Calculated properties

Within r2SCAN meta-GGA, chlorine interstitial (Cl_i) in amorphous Ga-Zn oxide with Ga:Zn = 1:2 (charge -1, as a chloride ion, with Cl bonded to Zn at 2.30 Å, Zn at 2.38 Å) (remark: a learned potential made the glass) is found to have a highest harmonic wavenumber of the defect's atoms, with the host held of 232 cm-1 and a Bader charge of that Cl of -0.66 e.

interstitial fluorine in amorphous indium gallium zinc oxide (In:Ga:Zn = 2:2:1) (-1 charge state, F as fluoride coordinated to two In atoms at 2.18 and 2.32 Å) was studied in r2SCAN meta-GGA (remark: a learned potential made the glass), where its highest harmonic wavenumber of the defect's atoms, with the host held equals 332 cm-1 and its Bader charge of that F equals -0.81 e.

interstitial F in amorphous InGaZnO4 (charge -1, as a fluoride ion, with F bonded to Ga at 1.94 Å, Zn at 2.00 Å) was studied in r2SCAN meta-GGA (remark: a learned potential made the glass), where its highest harmonic wavenumber of the defect's atoms, with the host held equals 446 cm-1 and its Bader charge of that F equals -0.80 e.